{"compound": "Ru(CH2CHCHCH)(CO)3_ads on ruthenium (0001)", "method": "rev-vdW-DF2", "shortest Ru_ads–Ru_surf distance [Å]": 2.53, "d(C_ads–Ru_surf), shortest [Å]": 1.95, "d(H_ads–Ru_surf), shortest [Å]": 1.89, "length of the C–H bond in the adsorbed state [Å]": 1.19, "r_max(C–C), adsorbate-internal bonds [Å]": 1.45, "longest Ru-C bond length in the adsorbate [Å]": 2.53}